{"formula": "W(110) with 3.5 F/nm² on the terrace", "case": "etch step *WF2 + *F → WF3(g) (the W is an adatom, and takes F from the terrace), cell area 1.13 nm²", "xc": "rev-vdW-DF2//r²SCAN+rVV10", "remark": "not checked against measurements", "surface reaction energy before product desorption [eV]": 0.90, "E(adsorbed product, lowest form found) − E(reactant state) [eV]": 0.10}
{"formula": "Mo(C2H5)Br3/Mo(110)", "xc": "optB88-vdW//rev-vdW-DF2", "remark": "the same calculation in rev-vdW-DF2 missed its lab check; some starts fell apart, so it may be short-lived", "energy of formation from Mo(s), HBr(g), CH4(g) and H2(g) [eV]": -4.60}
{"formula": "a free-standing (101) film of 8 cation layers cut from polar orthorhombic (Pca21) Hf0.5Zr0.5O2", "case": "polar axis c, Hf and Zr in alternate planes, with 1 × (O replaced by NH) on each face per 37 Å² cell", "xc": "one-shot HSE06 on r²SCAN+rVV10 orbitals and geometries", "remark": "not checked against measurements; includes the effect of the field from its faces' net charge", "excess energy normalised to surface area, averaged over both sides, taking the crystal and free NH3 and H2O at 0 K as zero [J/m²]": 2.201, "E_form referenced to monoclinic P21/c bulk and free molecular NH3 and H2O at 0 K [meV per cation]": 698.2, "reaction energy ΔE per replacement of O with NH on the pristine film, consuming NH3 and releasing H2O (negative if favourable) [eV]": 0.915}
{"formula": "reaction Al(CH3CH(CH2)CH3)(Me-amd)* → Al(CH3CH(CH2)CH3)* + Me-amd* on Al-terminated RuAl(100)", "case": "Me-amd: N,N'-dimethylacetamidinate", "xc": "RPBE//rev-vdW-DF2", "forward activation barrier from the adsorbed reactant [eV]": 0.51}
{"formula": "α-quartz silicon(IV) oxide", "case": "Cu–Al complex (Cu_i–Al_Si), charge +1, spin 1/2, about C1 symmetry, nucleus: Cu with 3 O at 1.86 to 1.99 Å, part of the defect and with the most spin", "xc": "r²SCAN on HSE06 geometries", "remark": "transition-metal guests' couplings missed their lab check; much of the isotropic part may be the PAW potential's error; the orbital term is left out, and may be large", "⁶³Cu isotropic hyperfine constant [MHz]": -28.1}
{"formula": "hydroxylated monoclinic HfO2(-111), with 2.3 terminal OH and 2.3 bridging OH per nm²", "case": "surface O atom (bonded to 3 Hf, and to Mo of the adsorbate; 1.5 Å below the adsorbate-free surface's top heavy atom) beside the adsorbed product of the step O-MoO2Cl* + H2O → O-MoO2(OH)* + HCl (earlier: MoO2Cl2 binds at O-H and loses Cl as HCl), coverage 0.76 per nm²", "xc": "HSE06 ΔSCF on r²SCAN+rVV10 geometries", "remark": "its lab check passed, but had no case like this; the product may have lower forms", "O 1s core-level binding energy (CLBE, from the surface's pre-adsorption vacuum level, aligned to one measured peak) [eV]": 535.31, "O 1s binding energy shift relative to the substrate peak [eV]": 0.11}
{"formula": "H2* → 2 H* on EtCp-precovered Ru(10-15) (2.4 EtCp/nm²)", "case": "A = 1.69 nm²", "xc": "r²SCAN+rVV10//rev-vdW-DF2", "remark": "the same calculation in rev-vdW-DF2 missed its lab check on clean surfaces' barriers; it may split as it lands", "forward activation barrier from the adsorbed reactant [eV]": 0.02}
{"formula": "glassy InGaZnO4", "case": "96 O atoms, quenched structure 8, no defects", "xc": "r2SCAN meta-GGA", "remark": "not checked against measurements; a learned potential made the glass", "average initial-state O 1s binding energy shift of the 5 atoms bonded to 2 In and 2 Zn, relative to the average over all O atoms [eV]": -0.07, "average initial-state O 1s binding energy shift of the 4 atoms bonded to 3 In and 1 Ga, relative to the average over all O atoms [eV]": 0.10, "average initial-state O 1s binding energy shift of the 5 atoms bonded to 3 In and 1 Zn, relative to the average over all O atoms [eV]": -0.04, "O 1s XPS binding energy shift from the all-O average (initial-state approximation, mean of the 4 sites coordinated to 4 In) [eV]": 0.00, "average initial-state O 1s binding energy shift of the 7 atoms bonded to 1 In and 2 Ga, relative to the average over all O atoms [eV]": 0.13, "site-averaged initial-state O 1s core-electron binding energy (CEBE) shift in the 1 In + 2 Ga + 1 Zn coordination environment (5 sites, zero at the mean of all O) [eV]": 0.59}